Simulation summary

At the r²SCAN+U level, PtMoO₄ (P4/n, No. 85) shows a total magnetic moment per atom of 0.00 Bohr magnetons per atom. According to hybrid DFT (HSE06), cesium stannate (Cmcm, No. 63) has a total magnetic moment per atom of 0.00 Bohr magnetons per atom. According to DFT (r2SCAN), BaLaGaHfO6 (R3) has a total magnetic moment per atom of 0.00 Bohr magnetons per atom. At the DFT (r2SCAN) level, Dy₃YN₄ (P6₃/mmc, No. 194) (remark: 4f moments left out) shows a total magnetic moment per atom of 0.00 Bohr magnetons per atom. According to DFT (r2SCAN), Mn4CoBi4 (C2/m) has a total magnetic moment per atom of 1.80 Bohr magnetons per atom. At the HSEsol level, Cs₂InAlF₆ (Fm3̄m, No. 225) shows a total magnetic moment per atom of 0.00 Bohr magnetons per atom. At the HSE06+D3 level, Hg2(SO4)F2 (C2/c) shows a total magnetic moment per atom of 0.00 Bohr magnetons per atom. At the DFT (r2SCAN) level, CsSc₃O₅ (Pnma, No. 62) shows a total magnetic moment per atom of 0.00 Bohr magnetons per atom. According to r²SCAN+U, Mg₃VO₄ (Cmmm, No. 65) has a total magnetic moment per atom of 0.00 Bohr magnetons per atom. According to r²SCAN+rVV10, ZnBeSe₂ (P4̄m2, No. 115) has a total magnetic moment per atom of 0.00 Bohr magnetons per atom. At the DFT (r2SCAN) level, platinum(II) sulfate (P4₂/m, No. 84) shows a total magnetic moment per atom of 0.00 Bohr magnetons per atom. According to r²SCAN+U, CuScTi₁₁O₂₄ (P1̄, No. 2) has a total magnetic moment per atom of 0.00 Bohr magnetons per atom. According to r²SCAN+rVV10, Rh5In4Al (C2/m) has a total magnetic moment per atom of 0.00 Bohr magnetons per atom. According to DFT (PBEsol), Cr₂Al₃SiC (Fd3̄m, No. 227) has a total magnetic moment per atom of 0.00 Bohr magnetons per atom. At the r²SCAN+rVV10 level, Sr₉Bi₂Te₆ (P4̄m2, No. 115) shows a total magnetic moment per atom of 0.00 Bohr magnetons per atom. At the DFT (r2SCAN) level, K₃Ba(CN₂)(OCN)₃ (P1, No. 1) shows a total magnetic moment per atom of 0.00 Bohr magnetons per atom. At the DFT (r2SCAN) level, Hf3ZnC2 (P63/mmc) shows a total magnetic moment per atom of 0.00 Bohr magnetons per atom. According to DFT (r2SCAN), Ca₆Cu₂₂Ga (Fm3̄m, No. 225) has a total magnetic moment per atom of 0.00 Bohr magnetons per atom. At the DFT-LDA level, YPd₅Hg₂ (I4/mmm, No. 139) shows a total magnetic moment per atom of 0.00 Bohr magnetons per atom. At the DFT (r2SCAN) level, Ni3Rh2Pt4Ag2 (R-3m) (remark: the magnetic order is undecided) shows a total magnetic moment per atom of 0.10 Bohr magnetons per atom. According to r²SCAN+rVV10, NaCaHO (Pm) has a total magnetic moment per atom of 0.00 Bohr magnetons per atom. At the r²SCAN+rVV10 level, Li₈PbHg₄Sn₃Te₁₆ (Pm, No. 6) shows a total magnetic moment per atom of 0.00 Bohr magnetons per atom. According to DFT (r2SCAN), Lu₂RuAl (Fm3̄m, No. 225) has a total magnetic moment per atom of 0.00 Bohr magnetons per atom. At the DFT (r2SCAN) level, Hf5Co2Ni10 (Imm2) shows a total magnetic moment per atom of 0.16 Bohr magnetons per atom. At the r²SCAN+U level, manganic phosphate (Cmcm, No. 63) (remark: the magnetic order is undecided) shows a total magnetic moment per atom of 0.67 Bohr magnetons per atom. At the DFT (r2SCAN) level, TaNbS₃ (Cm, No. 8) shows a total magnetic moment per atom of 0.20 Bohr magnetons per atom. At the r²SCAN+rVV10 level, KAu₂Sb₂ (P4/nmm, No. 129) shows a total magnetic moment per atom of 0.00 Bohr magnetons per atom. According to DFT (r2SCAN), AlVMoO₇ (P1̄, No. 2) has a total magnetic moment per atom of 0.00 Bohr magnetons per atom. At the r²SCANh level, Ag₈CuMg₁₅Ga₇TiS₃₂ (P1, No. 1) shows a total magnetic moment per atom of 0.00 Bohr magnetons per atom. According to DFT (r2SCAN), MgCdZn₂Te₂Se₂ (P2₁2₁2, No. 18) has a total magnetic moment per atom of 0.00 Bohr magnetons per atom. At the r²SCAN+D4 level, ScIrTe₄ (P2/m, No. 10) shows a total magnetic moment per atom of 0.00 Bohr magnetons per atom. At the DFT (r2SCAN) level, NaNi₂₈Zn₂₂Ga₅ (C2/m, No. 12) shows a total magnetic moment per atom of 0.00 Bohr magnetons per atom.